Computed values

When Sr2YPd4Sn3 (space group P-4m2) is calculated with r2SCAN, the Sr-site Vzz is 2.04 ×10²¹ V/m², the electric field gradient asymmetry η at the strontium nucleus is 0.38, the Sr NQCC (absolute value) is 15.1 MHz, the highest pure quadrupole resonance frequency of strontium is 2.48 MHz, the Y-site Vzz is 8.96 ×10²¹ V/m² and the electric field gradient asymmetry η at the yttrium nucleus is 0.00.
When Sc₂Mg₃Al₃ (space group P6̄m2, No. 187) is calculated with r2SCAN, the resistivity × MFP, worst axis is 19.0 ×10⁻¹⁶ Ω m².
We ran r2SCAN on HfCoZn₂ (space group Pmmn, No. 59) and found that its net magnetization is 0.00 Bohr magnetons per atom.
We ran r2SCAN on Fe₃Al₂Ge₃ (space group P1̄, No. 2) and found that its Fe 3d PDOS per atom integrated over occupied states is 7.1, its Fe 3d-band center vs. EF (occupied states) is -2.16 eV, its Al 3p PDOS per atom integrated over occupied states is 2.1, its Al 3p-band center vs. EF (occupied states) is -4.72 eV, its Ge 4s PDOS per atom integrated over occupied states is 1.4 and its Ge 4s-band center vs. EF (occupied states) is -9.26 eV.